Computed values

GaP (gallium phosphide), W_Ga, lowest-energy configuration for each charge state by DD-r2SCAN (remark: not checked against measurements) → isotropic principal value of the elastic dipole (positive if it expands the crystal) (charge -1, Fermi level at the valence band top) 0.8 eV
B1 TiC, Cl_C by DFT-r2SCAN (remark: not checked against measurements) → isotropic principal value of the elastic dipole (positive if it expands the crystal) 16.9 eV
Si, Re_Si, lowest-energy configuration for each charge state by DFT-HSE06 → isotropic principal value of the elastic dipole (positive if it expands the crystal) (charge +1, Fermi level at the valence band top) 2.1 eV
hcp Ti, Zr_Ti by DFT-PBEsol (remark: this method missed its lab check) → isotropic principal value of the elastic dipole (positive if it expands the crystal) 4.3 eV
cubic diamond (C), Se_C, lowest-energy configuration for each charge state by DD-r2SCAN → isotropic principal value of the elastic dipole (positive if it expands the crystal) (charge +2, Fermi level at the valence band top) 33.3 eV
B2 RuAl (Pm-3m), Cr on Ru's site by RPBE (remark: not checked against measurements) → isotropic principal value of the elastic dipole (positive if it expands the crystal) 1.9 eV
MgO (magnesium oxide), Ge_Mg, lowest-energy configuration for each charge state by DFT-r2SCAN (remark: not checked against measurements) → isotropic principal value of the elastic dipole (positive if it expands the crystal) (charge +2, Fermi level at the valence band top) 1.6 eV
cuprite Cu2O, v_O, lowest-energy configuration for each charge state by DFT-HSE06 (remark: not checked against measurements) → isotropic principal value of the elastic dipole (positive if it expands the crystal) (charge 0) -12.9 eV
NiSi2 (Fm-3m), Al on Si's site by DFT-PBEsol (remark: not checked against measurements) → isotropic principal value of the elastic dipole (positive if it expands the crystal) 0.4 eV
Rh, Ni_Rh by DFT-r2SCAN (remark: the same calculation in PBEsol missed its lab check) → isotropic principal value of the elastic dipole (positive if it expands the crystal) -4.1 eV
Nb, Mo_Nb-v_Nb complex, lowest-energy structure on the migration pathway by DFT-PBEsol (remark: a rival form or path lies close; this method missed its lab check) → isotropic principal value of the elastic dipole (positive if it expands the crystal) -11.7 eV
zinc-blende AlAs (F-43m), As on Al's site, in its lowest form at each charge by DD-r2SCAN (remark: not checked against measurements) → isotropic principal value of the elastic dipole (positive if it expands the crystal) (charge 0) 4.3 eV
L12 Al3Sc, v_Sc by RPBE (remark: not checked against measurements) → isotropic principal value of the elastic dipole (positive if it expands the crystal) -3.4 eV
Ir, Sb_Ir by RPBE (remark: the same calculation in PBEsol missed its lab check) → isotropic principal value of the elastic dipole (positive if it expands the crystal) 11.4 eV
zincblende SiGe (F-43m), Zn_i, ordered alloy, ground-state structure in each charge state by DFT-r2SCAN (remark: not checked against measurements) → isotropic principal value of the elastic dipole (positive if it expands the crystal) (charge +1, Fermi level at the valence band top) 7.0 eV
Mo (Im-3m), Ag on Mo's site by DFT-r2SCAN (remark: the same calculation in PBEsol missed its lab check) → isotropic principal value of the elastic dipole (positive if it expands the crystal) 2.0 eV
rocksalt TaC (Fm-3m), Al_Ta by RPBE (remark: not checked against measurements) → isotropic principal value of the elastic dipole (positive if it expands the crystal) -5.0 eV
TiN (titanium nitride), O_N by DFT-r2SCAN (remark: not checked against measurements) → isotropic principal value of the elastic dipole (positive if it expands the crystal) 1.7 eV
c-BN, B_N, lowest-energy configuration for each charge state by DFT-r2SCAN (remark: not checked against measurements) → isotropic principal value of the elastic dipole (positive if it expands the crystal) (charge -2, Fermi level at the valence band top) 14.0 eV
Au (Fm-3m), Mn on Au's site by DFT-r2SCAN (remark: the same calculation in PBEsol missed its lab check) → isotropic principal value of the elastic dipole (positive if it expands the crystal) -1.8 eV
diamond-cubic Ge (Fd-3m), interstitial He, in the lowest form on its migration path by DFT-PBEsol (remark: the same calculation in r2SCAN missed its lab check) → isotropic principal value of the elastic dipole (positive if it expands the crystal) (charge 0) 1.9 eV
B2 NiAl, Mg_Ni by DFT-r2SCAN (remark: not checked against measurements) → isotropic principal value of the elastic dipole (positive if it expands the crystal) 10.1 eV
GaAs (gallium arsenide), Ru_i, lowest-energy configuration for each charge state by DFT-r2SCAN → isotropic principal value of the elastic dipole (positive if it expands the crystal) (charge +2, Fermi level at the valence band top) 3.5 eV
Ni (Fm-3m), In on Ni's site by DFT-PBEsol (remark: the same calculation in RPBE missed its lab check) → isotropic principal value of the elastic dipole (positive if it expands the crystal) 12.1 eV
Ag, Li_Ag by RPBE (remark: the same calculation in PBEsol missed its lab check) → isotropic principal value of the elastic dipole (positive if it expands the crystal) -1.1 eV
Pt (Fm-3m), Ru on Pt's site by DFT-PBEsol (remark: this method missed its lab check) → isotropic principal value of the elastic dipole (positive if it expands the crystal) -3.1 eV
Cu (Fm-3m), Hf on Cu's site by DFT-r2SCAN (remark: the same calculation in PBEsol missed its lab check) → isotropic principal value of the elastic dipole (positive if it expands the crystal) 11.0 eV